Calculated properties

| Formula | Space group | System | Functional | Remark | Result |
|---|---|---|---|---|---|
| cadmium telluride | - | H-vacancy pair ($\mathrm{H_{i}}$–$\mathrm{V_{Cd}}$), charge -1, C3v symmetry, local vibrational mode: the highest of 2, mainly a stretch of Te-H | HSE06 at r2SCAN's lattice | - | harmonic vibrational frequency (64-site supercell, single k-point) 2083 1/cm |
| α-cristobalite SiO2(101) with 4.9 single silanols per nm² | - | band of the O-H stretch of weakly hydrogen-bonded OH bonded to Si (the lower in wavenumber of 2 such; 2 modes per cell) at the reacting site before the step O-H* + HfCp(NMe2)3 → O-Hf(C5H5)(NMe2)2* + HNMe2, 1.6 nm² cell | r2SCAN+rVV10 | such values missed their lab check in r2SCAN+rVV10 | intensity-weighted ⟨ν̃_harm⟩ 3697 1/cm; harmonic wavenumber after deuteration (H → D) 2693 1/cm |
| bare rutile SnO2(110) | - | band of the skeletal bend at Sn bonded to six O (mixed with the Hf-O stretch of O bonded to Hf and three Sn; skeletal bend at Hf bonded to three Cl and three O; one mode per cell) at the reacting site after the step HfCl4 → HfCl3* + Cl*, 1.3 nm² cell | PBEsol | such values missed their lab check in r2SCAN+rVV10; the product may have lower forms; less sure, as it couples to atoms that were held | harmonic frequency 354 1/cm |
| HfO2 | Pca21 | C on O's site next to La on Hf's site, charge -1, at a 4-fold site of O, C1 symmetry, local vibrational mode: the only one, an asymmetric Hf-C-Hf stretch | PBEsol at r2SCAN's lattice | its lab check passed, but had no case like this | harmonic vibrational frequency 859 1/cm |
| CaF2 | Fm-3m | Na on Ca's site next to interstitial F, charge 0, Cs symmetry, local vibrational mode: the 2nd highest of 3, mainly a stretch of Ca-F | r2SCAN | the structure may be metastable in r2SCAN; the structure changed as it relaxed; may lie within the host's longitudinal optical band | harmonic vibrational frequency 462 1/cm; harmonic vibrational frequency (72-site supercell, single k-point) 466 1/cm |
| gallium phosphide | - | H-H pair ($\mathrm{H_{i}}$–$\mathrm{H_{i}}$), charge 0, D2d symmetry, local vibrational mode: the 3rd highest of 3, mainly a rattling of the whole H2 molecule | r2SCAN | - | harmonic vibrational frequency 662 1/cm; harmonic vibrational frequency (64-site supercell, single k-point) 673 1/cm; ω$_{harm}$ (H → D at both defect H sites) 481 1/cm |
| adsorbate-free Ge(100) with tilted dimers in a p(2×2) arrangement | - | band of the rock of CH3 bonded to N (mixed with the rock of CH3 bonded to C; the lower in wavenumber of 2 such; 4 modes per cell) at the reacting site after the step Hf(NEtMe)4 → Hf(NEtMe)3* + NEtMe*, cell covering 1.3 square nanometres | PBEsol | another conformer than in r2SCAN+rVV10; the product may have lower forms | intensity-weighted ⟨ν̃_harm⟩ 1076 1/cm |
| 4H-SiC | P63mc | B on Si's site next to C on Si's site, 4H polytype, charge 0, C1 symmetry, local vibrational mode: the 3rd highest of 5 found about its light atoms, mostly of atoms other than the defect's C and B, in a phonon gap | HSE06 at r2SCAN's lattice | its lab check passed, but had no case like this; further local modes may be missing | harmonic vibrational frequency 703 1/cm |
| NH$_{2}$/H-terminated AlN(10$\bar{1}$0) (one NH$_{2}$ on each surface Al, one H on each surface N) | - | band of the torsion of NH2 bonded to Al (mixed with the wag of NH2 bonded to Al; rock of NH2 bonded to Al; one mode per cell) at the reacting site before the step N-H* + HfCl4 → N-HfCl3* + HCl, cell covering 0.9 square nanometres | PBEsol | less sure, as it couples to atoms that were held | harmonic frequency 620 1/cm |
| bixbyite In2O3 | Ia-3 | N on O's site next to Zn on In's site, charge +3, C1 symmetry, local vibrational mode: the highest of 3 | HSE06 at r2SCAN's lattice | its lab check passed, but had no case like this | harmonic vibrational frequency 1224 1/cm |
| clean Si0.5Ge0.5(001)-2×1 | - | band of the wag of SiH2 bonded to C and Si (mixed with the Si-C stretch of CH3 bonded to Si; rock of CH3 bonded to Si; one mode per cell) at the reacting site after the step SiH3CH3(g) → SiH2CH3* + H* (at the two atoms of one dimer (bare Si and bare Si)), 2.5 nm² cell | PBEsol | the product may have lower forms | harmonic frequency 637 1/cm |
| otherwise H-covered Si(110) | - | band of the Si-C stretch of CH3 bonded to Si (one mode per cell) at the reacting site after the step SiH3CH3(g) → SiH3* + CH3* (at two bonded surface atoms (bare Si and bare Si)), 1.3 nm² cell | rev-vdW-DF2 | the product may have lower forms | harmonic frequency 663 1/cm |
| a-InGaZnO$_{4}$ (6.9 OH/nm²) | - | band of the Ga-O stretch of O bonded to Ga and Si (mixed with the Si-O stretch of O bonded to Ga and Si; one mode per cell) at the reacting site after the step O-H* + SiH3(NiPr2) → O-SiH3* + HNiPr2, cell covering 1.2 square nanometres | rev-vdW-DF2 | such values missed their lab check in r2SCAN+rVV10; one small patch, and a learned potential made the glass; the product may have lower forms | harmonic frequency 502 1/cm |
| clean Mo(110) surface | - | band of the Si-H stretch of SiH bonded to three Mo (one mode per cell) at the reacting site after the step SiH4 → SiH3* + H*, cell covering 1.1 square nanometres | r2SCAN+rVV10 | such values missed their lab check in r2SCAN+rVV10; the product may have lower forms | harmonic frequency 2198 1/cm; Morse-corrected vibrational frequency 2116 1/cm; harmonic wavenumber after deuteration (H → D) 1582 1/cm |
| hydroxylated α-Al2O3(0001), with 15.3 bridging OH per nm² | - | band of the O-H stretch of hydrogen-bonded OH bonded to Hf (one mode per cell) at the reacting site after the step O-H* + O-Hf(OH)3* → (O)2Hf(OH)2* + H2O (earlier: HfCl4 binds at O-H and loses Cl as HCl, then H2O replaces the grafted group's Cl with OH, releasing HCl (three times)), 1.4 nm² cell | PBEsol | such values missed their lab check in r2SCAN+rVV10; the product may have lower forms | harmonic frequency 3530 1/cm |
| clean Ir(111) surface | - | band of the bend of CH bonded to two C and Pt (mixed with the C-C stretch of CH bonded to two C and Pt; the 2nd highest in wavenumber of 4 such; one mode per cell) at the reacting site after the step Pt(MeCp)Me3 → C9H15Pt* + H* (Pt(MeCp)Me3 dissociates at a C-H bond of the ring's methyl), cell covering 1.0 square nanometres | rev-vdW-DF2 | such values missed their lab check in r2SCAN+rVV10; the product may have lower forms | harmonic frequency 1048 1/cm |
| clean Rh(111) surface | - | band of the rock of CH3 bonded to N (the 2nd highest in wavenumber of 3 such; one mode per cell) at the reacting site before the step NMe2* + H* → HNMe2 (earlier: HNMe2 dissociates at a bond to H), cell covering 1.0 square nanometres | r2SCAN+rVV10 | such values missed their lab check in r2SCAN+rVV10 | harmonic frequency 1113 1/cm; harmonic wavenumber after deuteration (H → D) 913 1/cm |
| bare Ru(0001) | - | band of the bend of SiH bonded to three Ru (mixed with the wag of H bonded to Ru and Si; antisymmetric stretch of H bonded to Ru and Si; the 3rd highest in wavenumber of 3 such; one mode per cell) at the reacting site before the step Cl* + SiH3* → SiH3Cl (earlier: SiH3Cl dissociates at its bond to Cl), 1.0 nm² cell | r2SCAN+rVV10 | such values missed their lab check in r2SCAN+rVV10 | harmonic frequency 513 1/cm; harmonic wavenumber after deuteration (H → D) 380 1/cm |
| gallium arsenide | - | vacancy-N pair ($\mathrm{V_{Ga}}$–$\mathrm{N_{As}}$), charge -1, C3v symmetry, local vibrational mode: the highest of 2, 2-fold degenerate | PBEsol at r2SCAN's lattice | the ground state's spin is unsure; the cell may be too small | harmonic vibrational frequency (64-site supercell, single k-point) 602 1/cm |
| wurtzite GaN | P63mc | Mg on Ga's site next to interstitial F, charge 0, Cs symmetry, local vibrational mode: the 3rd highest of 6, mostly of atoms other than the defect's F and Mg | PBEsol at r2SCAN's lattice | may lie within the host's longitudinal optical band | harmonic vibrational frequency 727 1/cm |
| CuAu-I ordered In$_{0.5}$Ga$_{0.5}$As | P$\bar{4}$m2 | Si-Be pair ($\mathrm{Si_{In}}$–$\mathrm{Be_{Ga}}$), In and Ga in alternate (001) planes (the real alloy is mostly random), charge 0, C1 symmetry, local vibrational mode: the 3rd highest of 6, shared by the defect's Be and Si | RPBE at r2SCAN's lattice | - | harmonic vibrational frequency (64-site supercell, single k-point) 409 1/cm |
| cubic yttrium oxide | - | O-Al pair ($\mathrm{O_{i}}$–$\mathrm{Al_{Y}}$), charge +2, C1 symmetry, local vibrational mode: the highest of 3 | HSE06 at r2SCAN's lattice | its lab check passed, but had no case like this | harmonic vibrational frequency 1001 1/cm |
| clean Al(111) surface | - | gain peak (mostly the rock of CH3 bonded to N; the 3rd highest in wavenumber of 3 such) in the infrared difference spectrum (after less before, reacting groups only, field normal to the surface, 20 cm-1 line width) of the step Hf(NMe2)4 → Hf(NMe2)3* + NMe2*, cell covering 1.1 square nanometres | r2SCAN+rVV10 | such values missed their lab check in r2SCAN+rVV10; the product may have lower forms | harmonic frequency 1068 1/cm |
| TiN(111) with the next N layer sites fully taken by O and one third of the O capped with H | - | band of the antisymmetric C-H stretch of CH3 bonded to Si (6 modes per cell) at the reacting site after the step O-H* + SiMe3(NMe2) → O-SiMe3* + HNMe2, cell covering 0.9 square nanometres | rev-vdW-DF2 | such values missed their lab check in r2SCAN+rVV10; an idealized termination; the product may have lower forms | intensity-weighted ⟨ν̃_harm⟩ 3013 1/cm |
| amorphous Si3N4 with 4.3 F and 4.3 NH per nm² | - | band of the Si-F stretch of F bonded to Si (the higher in wavenumber of 2 such; one mode per cell), cell covering 1.2 square nanometres | rev-vdW-DF2 | such values missed their lab check in r2SCAN+rVV10; one small patch, and a learned potential made the glass | harmonic frequency 897 1/cm |
| wurtzite ZnO | P63mc | N on O's site next to Sn on Zn's site, charge +1, Cs symmetry, local vibrational mode: the only one found about its light atoms, mainly a stretch of Sn-N | r2SCAN | its lab check passed, but had no case like this | harmonic vibrational frequency 719 1/cm; ν̃_harm (¹⁴N → ¹⁵N at the defect's N) 697 1/cm |
| C | Fd-3m | S on C's site next to interstitial H, charge -1, Cs symmetry, local vibrational mode: the highest of 3, mainly a stretch of S-H | RPBE at r2SCAN's lattice | - | harmonic vibrational frequency 3014 1/cm |
| hydroxyl-covered monoclinic ZrO$_{2}$($\bar{1}$11) with 4.5 bridged OH groups per nm² | - | band of the bend of OH bonded to Hf and two Zr (the lower in wavenumber of 2 such; one mode per cell) at the reacting site before the step O-H* + O-HfCl3* → (O)2HfCl2* + HCl (earlier: HfCl4 binds at O-H and loses Cl as HCl), cell covering 1.3 square nanometres | rev-vdW-DF2 | such values missed their lab check in r2SCAN+rVV10 | harmonic frequency 638 1/cm |
| bare W(110) | - | band of the W-C stretch of CH bonded to two C and W (mixed with the skeletal bend at CH bonded to two C and three W; bend of CH bonded to two C and W; the higher in wavenumber of 2 such; one mode per cell) at the reacting site after the step RuCp2 → Ru(C5H5)* + C5H5*, 1.1 nm² cell | r2SCAN+rVV10 | such values missed their lab check in r2SCAN+rVV10; the product may have lower forms | harmonic frequency 637 1/cm |
| bare Cu(111) | - | gain peak (mostly the antisymmetric C-H stretch of CH3 bonded to Si) in the infrared difference spectrum (after less before, reacting groups only, field normal to the surface, 20 cm-1 line width) of the step SiMe3(NMe2) → SiMe3* + NMe2*, 0.9 nm² cell | r2SCAN+rVV10 | such values missed their lab check in r2SCAN+rVV10; the product may have lower forms | harmonic frequency 3063 1/cm |
| bare Co(0001) | - | band of the skeletal bend at CH bonded to two C and Co (mixed with the Co-C stretch of CH bonded to two C and Co; the lower in wavenumber of 2 such; one mode per cell) at the reacting site after the step aniline → NHPh* + H* (aniline dissociates at a bond to H), 0.8 nm² cell | PBEsol | such values missed their lab check in r2SCAN+rVV10; the product may have lower forms | harmonic frequency 519 1/cm |
| bare Ag(111) | - | band of the skeletal bend at N bonded to two Ag and two C (mixed with the rock of CH3 bonded to N; one mode per cell) at the reacting site after the step SiMe3(NMe2) → SiMe3* + NMe2*, 1.2 nm² cell | rev-vdW-DF2 | such values missed their lab check in r2SCAN+rVV10; the product may have lower forms | harmonic frequency 463 1/cm |